Calculated properties

Task: estimate the rev-vdW-DF2//r²SCAN+rVV10 result for the reaction Ni(acnac)2* → Ni vacancy + Ni(acnac)2(g) (acnac = 4-iminopent-2-en-2-olate) at a top Ni atom (originally bonded to 5 Cl) on NiCl2 surface with (10-14) orientation (1.44 nm² surface cell) (remark: not checked against measurements).
Answer: energy to desorb the etch product 1.30 eV

Task: estimate the HISS result for the arsenic vacancy near the interface between Al2O3 and In-terminated InAs(001) (8.2 Å into the InAs from interface 2, the lower cation-terminated (001) face of InAs against Al2O3, at a site bonded to 4 In, Fermi level at the VBM of InAs, against grey As) (remark: one site in one model; includes a wider rearrangement of the stack; not checked against measurements).
Answer: formation energy for a defect charge of -3 6.98 eV

Task: estimate the r²SCAN+rVV10 result for a 4-atom Co nanocluster on the clean (10-10) face of wurtzite-type ZnO (lowest-energy non-flat-lying structure).
Answer: shortest intracluster Co–Co distance 2.23 Å, shortest distance to a surface O atom 1.86 Å, overall charge state of the cluster from Bader charge analysis 0.62 e, Hirshfeld net spin population N↑ − N↓ of the cluster 8.0 μ_B and adhesion energy relative to the free cluster frozen in its supported geometry (positive = bound) 5.38 eV

Q: What does harmonic transition-state theory on rev-vdW-DF2 give for the reaction Rh(EtCp)(chd)* + H* → Rh(chd)* + EtCpH* on Rh(211) precovered with 11.2 H per nm² (1.78 nm² cell, EtCpH: 1-ethylcyclopentadiene, chd: 1,3-cyclohexadiene) (remark: this method missed its lab check on clean surfaces' barriers; an earlier saddle may be higher; may be too fast, as any rise to the separated fragments isn't counted)?
A: The common logarithm of the rate constant of the forward reaction in s⁻¹ per site, at 200 °C and unit coverages is 6.2, the common logarithm of the rate constant of the forward reaction in s⁻¹ per site, at 300 °C and unit coverages is 7.6 and the common logarithm of the rate constant of the forward reaction in s⁻¹ per site, at 400 °C and unit coverages is 8.6.

Task: estimate the r²SCAN ΔSCF result for the point defect Be_Zr in monoclinic O2Zr (space group P21/c, no. 14) (charge 0, atom: Be with 3 O at 1.54 to 1.61 Å and 1 Zr at 2.79 Å, part of the defect) (remark: such values missed their lab check, which had only other elements; metastable, as the same atoms form a lower defect; functionals differ on Be's initial-state shifts).
Answer: Be 1s initial-state CLS vs. Be_Zr (q = -2) 0.75 eV and final-state relaxation contribution to the Be 1s BE shift (reference: Be on the Zr sublattice at charge -2) 0.02 eV

Q: What does r²SCAN give for a nearest-neighbor v_N–Hf_Si pair in beta-N4Si3 (N site type: 3 × Si at mean 1.73 Å, spin polarization 0 μB at q = +1 and 1 μB at q = 0) (remark: such barriers missed their lab check, and real ones can be far lower)?
A: The Marcus barrier for electron capture in charge state +1 is 2.22 eV, the classical activation energy for hole capture at charge 0, from the CC diagram is 0.23 eV and the hole capture barrier from Marcus theory (initial charge state 0) is 0.17 eV.

Task: estimate the r²SCAN+rVV10 result for the reaction SnH3* + H* → SnH2* + H2(g) (elimination from an adsorbed fragment; the group's H leaves with the other site's H) at two bonded surface atoms (Ge-SnH3 and Ge-H) on otherwise hydrogen-terminated Si(110) surface (1.25 nm² supercell) (remark: its k-points omit Γ, so the gap may be too wide; the path's product lies well above the lowest).
Answer: highest occupied level of the slab relative to the vacuum level after the reaction and removal of any gaseous product -4.86 eV and vacuum-referenced LUMO level of the slab after the step and desorption of any gaseous product -3.71 eV

Q: What does PBEsol give for a single H adatom on Au(111) (remark: the same calculation in r2SCAN+rVV10 missed its lab check on barriers)?
A: The lowest-barrier direction's hop activation energy is 0.052 eV.

Task: estimate the DD-r²SCAN result for a nearest-neighbor S_O–Mg_Hf pair in monoclinic HfO2 (space group P21/c, no. 14) (lowest-energy structure taken separately for each charge) (remark: not checked against measurements).
Answer: algebraically smallest eigenvalue of Pij, the elastic dipole tensor, in the +2 charge state with EF at the valence-band edge (positive if the crystal expands) 4.0 eV, middle of the three eigenvalues of the elastic dipole P, charge state q = +2, Fermi level pinned at the VBM, P > 0 for expansion 13.0 eV and elastic dipole tensor, max. principal value (q = +2, EF at VBM, > 0 for expansion) 14.4 eV

Q: What does HSE06 on r²SCAN geometries give for c-BN:O (F-43m) with O_N on 1.56% of N sites, 1.3×10²¹ cm⁻³ (neutral dopants arranged periodically, fixed undoped r2SCAN cell, without spin-orbit interaction) (remark: not checked against measurements)?
A: The scattering potential of the dopant for conduction electrons (product of cell volume and r.m.s. matrix element, wave vector change 1.74 Å⁻¹, 0.00 eV from the band edge) is 120 eV Å³.

Task: estimate the binary-encounter-Bethe (BEB) theory on G0W0 levels//ωB97X-D3(BJ) result for gaseous NbCl4(OSiMe3) (name: tetrachloro(trimethylsiloxo)niobium) (remark: not checked against measurements).
Answer: σ_max (total electron-impact ionization) 32.3 Å² and electron energy at the peak of the ionisation cross section 71 eV

Q: What does transition-state theory on rev-vdW-DF2//r²SCAN+rVV10 give for the reaction O-Mn(EtCp)* + H2 → O-MnH* + EtCpH (co-reactant's ligand exchange; following O-H* + Mn(EtCp)2 → O-Mn(EtCp)* + EtCpH; the grafted Mn is bonded to one O and one OH of the surface) on α-cristobalite SiO2(101) with 4.9 single silanols per nm² (1.63 nm² cell) (remark: r2SCAN+rVV10 missed its lab check on barriers; the products lie above the transition state)?
A: The base-10 logarithm of the per-site rate (s⁻¹, per free site) of barrier crossing from the gas at 1 Torr and 100 °C is -9.6, the base-10 logarithm of the per-site rate (s⁻¹, per free site) of barrier crossing from the gas at 1 Torr and 200 °C is -6.8, the base-10 logarithm of the per-site rate (s⁻¹, per free site) of barrier crossing from the gas at 1 Torr and 300 °C is -4.9 and the base-10 logarithm of the per-site rate (s⁻¹, per free site) of barrier crossing from the gas at 1 Torr and 400 °C is -3.6.

Q: What does r²SCAN molecular dynamics give for a lattice P atom given an initial recoil energy in InP (space group F-43m, no. 216) (E_recoil = 10.9 eV, single run, T = 0 K, N = 144 atoms, CN = 4 (In), PKA direction [0.75 0.4 1], 54° off the PKA→In bond vector, impact parameter b = 1.4 Å to P 3.9 Å ahead) (remark: may be off, as a trajectory didn't conserve energy well)?
A: The primary knock-on atom (PKA) kinetic energy Ek at a simulation time of 39.92 fs is 3.54 eV, the primary knock-on atom (PKA) kinetic energy Ek at a simulation time of 59.66 fs is 1.78 eV, the primary knock-on atom (PKA) kinetic energy Ek at a simulation time of 86.82 fs is 0.86 eV, the primary knock-on atom (PKA) kinetic energy Ek at a simulation time of 133.29 fs is 0.77 eV, the primary knock-on atom (PKA) kinetic energy Ek at a simulation time of 195.83 fs is 0.69 eV and the primary knock-on atom (PKA) kinetic energy Ek at a simulation time of 289.74 fs is 0.44 eV.

Task: estimate the RPBE result for Cu diffusion along the Σ7 (21-30)[0001] symmetric tilt grain boundary in hcp Ru (remark: the same calculation in r2SCAN missed its lab check; may depend on the cell's width).
Answer: migration energy of the substitutional copper–ruthenium vacancy complex along [0001] 1.69 eV and Cu interstitial(cy) migration barrier along [4-510] 3.26 eV

Task: estimate the HSE06 result for a Si dangling bond (backed by three O) with added O near the interface of SiO2 on Si(110) (4.3 Å deep in a-SiO2, measured from interface 2) (remark: one site in one model; shallow levels aren't counted; a lower structure may be missing).
Answer: ground-state charge state in the p-type limit (EF at the Si VBM) 0.00 e and stable defect charge at the n-type limit of the Si gap (EF = E_CBM) -1 e

Task: estimate the RPBE//rev-vdW-DF2 result for the reaction ZrF2* + H* → ZrF* + HF* on Si-terminated ZrSi2(021) (axes c < a < b) (remark: the saddle is only one stage's, and another may be higher; DFT didn't follow the whole path).
Answer: reaction barrier referenced to the separately adsorbed reactants 1.79 eV

Task: estimate the optB86b-vdW result for 4L GaS (AbbA/CaaC/AbbA/BccB) (registry given bottom first, anions in caps) (remark: not checked against measurements).
Answer: in-plane lattice parameter a constrained to the monolayer value 3.592 Å, electrostatic potential step Δφ across the slab (vacuum above minus below) -16.0 mV and out-of-plane dipole moment per unit area P_2D (positive upward) -0.142 pC/m

Task: estimate the HSE06 on r²SCAN geometries result for a Ga atom (bonded to 4 O at 1.87 to 1.90 Å) in amorphous multicomponent oxide with In, Ga and Zn cations in a mole ratio of 2:1:1 (sample 8, generated by quenching, no defect introduced) (remark: such values missed their lab check; a learned potential made the glass).
Answer: ⁷¹Ga quadrupolar coupling constant C_Q -13.7 MHz

Task: estimate the B3LYP-D4/C-PCM result for the aqueous cleavage of the In-N bond of In(OH)2(H2O)-NHIn(OH)2(H2O) (a cluster model of InN) by F⁻ (3 further explicit waters, etchant at 1 mol/L, a path on which the metal first binds the new group) (remark: this method missed its lab check; the metal has fewer neighbors than in many solids, so may react far more easily than its film; the metal may hold too few waters; ωB97M-V's barriers on metals are below measured ones; forms with a further bridge, which can be much lower, were left out).
Answer: free energy rise between the two structures that determine the ωB97M-V barrier (25 °C) 66.0 kJ/mol

Task: estimate the r²SCAN+rVV10 result for the band of the rock of CH3 bonded to Si (mixed with the antisymmetric Si-C stretch of CH3 bonded to Si; the 2nd highest in wavenumber of 3 such; 2 modes per cell) at the reacting site after the step SiMe3(NMe2) → SiMe3* + NMe2* on Al(111) (clean) (cell area 1.1 nm²) (remark: such values missed their lab check in r2SCAN+rVV10; the product may have lower forms).
Answer: lowest harmonic frequency in the band 717 1/cm and harmonic vibrational frequency of the band's highest mode 730 1/cm

Q: What does r²SCAN give for O interstitial near the amorphous Al2O3/amorphous InGaZnO4 interface (4.1 Å into the amorphous InGaZnO4 from interface 2, bonded to 1 Ga + 1 O + 1 Zn at charge 0, bonded to 1 Al + 2 In + 1 Zn at charge -2) (remark: one site in one model; a metastable level in HSE06; not converged with the cell's size; its depth differs with its charge; the same calculation in HSE06 missed its lab check)?
A: The thermodynamic charge-state transition energy (0/-1) measured from the valence band top of amorphous InGaZnO4 is 0.71 eV.

Q: What does RPBE//r²SCAN+rVV10 give for the ligand transfer F* + Si(CH3)3(OCH3) → OCH3* + SiF(CH3)3, which hands OCH3 to a top Li atom (originally bonded to 5 F) on LiF surface with (100) orientation (1.18 nm² surface cell) (remark: not checked against measurements)?
A: The ΔE_ads before reaction (negative if bound) is 0.30 eV and the net reaction energy including product desorption, relative to the separated reactants, for the lowest-energy surface form found is 0.65 eV.

Task: estimate the LAK on r²SCAN geometries result for InAlP2 in space group P-4m2 doped to 3.4×10²⁰ cm⁻³ with Te on the P sublattice (1.56% of sites) (ordered alloy supercell, periodic charge-neutral doping, pristine r2SCAN lattice constants, SOC not included) (remark: not checked against measurements).
Answer: separation above the conduction band edge of the valley at 0.21 of the way from Γ to Z, undoped host 0.137 eV, variation with doping of Ec − E_CBM for the valley at 0.21 of the way from Γ to Z 0.009 eV, energy of the conduction valley at R relative to the band edge in the undoped host 0.323 eV and change on doping in the energy of the conduction valley at R relative to the band edge 0.009 eV

Task: estimate the r²SCAN result for an O atom (bonded to 3 In and 1 Zn; 3.21 Å from the defect) at an O vacancy (charge +2; the missing O was bonded to 3 In and 1 Zn; nearest metals In at 2.3 Å, In at 2.5 Å, In at 2.6 Å, In at 2.8 Å and Zn at 2.9 Å) in amorphous InZnO_x (In/Zn = 2/1) (remark: not checked against measurements; a learned potential made the glass; includes a lasting rearrangement of the glass; without the cell's charged background, about 0.2 eV higher per unit of positive charge; with the core hole its sign may differ).
Answer: initial-state contribution to the O 1s binding energy shift from the average over O atoms in the defect-free film -0.27 eV and initial-state O 1s core-level binding energy shift relative to the same atom in the defect-free structure -0.03 eV

Q: What does HSE06 ΔSCF on r²SCAN+rVV10 geometries give for a C atom (in a molecule with no bond to the surface; bonded to O and Ru; one of 3 alike) of intact adsorbed tricarbonyl(1,3-cyclohexadiene)ruthenium on a-Al2O3 (7.2 OH/nm²) (adsorption density 0.90 nm⁻²) (remark: not checked against measurements; one small patch, and a learned potential made the glass; the surface is metastable, as it has a lower form)?
A: The core-level C 1s binding-energy shift (relative to C bonded to O and Ru in gaseous Ru(chd)(CO)3) is -0.22 eV.

Task: estimate the LAK on r²SCAN geometries result for a Zn atom (bonded to 4 O; 3.78 Å from the defect) at interstitial H (charge -1; as H on metal; nearest metals Zn at 1.7 Å, Zn at 1.8 Å, Zn at 2.2 Å, Zn at 2.7 Å and Zn at 2.7 Å) in amorphous InZnO_x (In/Zn = 1/5) (remark: such values missed their lab check; a learned potential made the glass; usually not the lowest form at this charge).
Answer: C_Q(⁶⁷Zn) 10.1 MHz

Q: What does r²SCAN-D4//ωB97X-D3(BJ) give for the gas-phase abstraction Rh(EtCp)(CO)2 + Cl → Rh(cyclo[C(CH2CH2)CHCHCHCH])(CO)2 + HCl (remark: the same calculation in ωB97M-V missed its lab check on transition metals' reaction enthalpies)?
A: The ΔrH(298 K) is -25.6 kJ/mol.

Q: What does PBEsol on r²SCAN+rVV10 geometries give for a shorted capacitor of polar (Pca21) ZrO2 (001) between RhAl(110) electrodes (8 cation planes thick, CsCl-type RhAl strained to fit the film, abrupt single-domain model, polarization counted from cubic fluorite) (remark: the same calculation in r2SCAN+rVV10 missed its lab check; includes any change in the interface's bonding)?
A: The switching-induced shift of the electron injection barrier (P away from minus toward the electrode) is -0.48 eV.

Q: What does HSE06 (partly with r²SCAN force constants) + T-matrix and Boltzmann transport give for the point defect Ce_Ga in beta-Ga2O3 (space group C2/m, no. 12) (octahedral Ga site, +1 charge state, free-carrier scattering neglected, defect concentration 1×10²⁰ cm⁻³) (remark: the same calculation in r2SCAN missed its lab check on dopants that give free carriers; the defect's scattering is probably a little low)?
A: The average phonon-defect scattering rate at 1.5 THz due to force-constant changes only is 3.6 ns⁻¹, the average phonon-defect scattering rate at 2 THz due to force-constant changes only is 43 ns⁻¹, the average phonon-defect scattering rate at 3 THz due to force-constant changes only is 70 ns⁻¹, the average phonon-defect scattering rate at 4 THz due to force-constant changes only is 96 ns⁻¹ and the average phonon-defect scattering rate at 6 THz due to force-constant changes only is 78 ns⁻¹.

Q: What does DD-r²SCAN give for a nearest-neighbor Hf_Y–Ge_Y pair in cubic O3Y2 (space group Ia-3, no. 206) (lowest-energy structure taken separately for each charge) (remark: not checked against measurements)?
A: The charge-state -1 relaxation volume, Fermi level pinned to the valence band edge is 0.2 Å^3 and the charge-state -1 relaxation volume, Fermi level pinned to the conduction band edge is -4.5 Å^3.

Q: What does r²SCAN give for diffusion of interstitial argon in anatase (O2Ti) (path: the lowest for long-range travel, charge 0) (remark: a rival form or path lies close; not checked against measurements)?
A: The minimum eigenvalue of ΔPij = Pij(saddle) − ⟨Pij(ground state)⟩, averaged over orientations, P being the elastic dipole tensor (positive for expansion) is -6.6 eV, the ΔP2 (ΔP1 ≤ ΔP2 ≤ ΔP3), principal values of the saddle-point elastic dipole minus the orientation-averaged ground-state dipole, positive = expansive is 8.7 eV and the largest principal value of the saddle-point elastic dipole tensor relative to the orientationally averaged ground-state dipole tensor (positive for lattice expansion) is 17.2 eV.

Task: estimate the rev-vdW-DF2 result for the reaction Co(acac)2* → Co(acac)* + acac* on Si-terminated CoSi2(111) precovered with 2.7 acac per nm² (1.49 nm² cell, acac: acetylacetonate) (remark: this method missed its lab check on clean surfaces' barriers; the barrier may be far too high, as the path may not begin at the reactant's lowest pose; the layer rearranges into a higher form than its reference, and a lower one may exist; the search may have missed a lower arrangement of the layer).
Answer: apparent activation energy relative to the gas-phase reactant 0.71 eV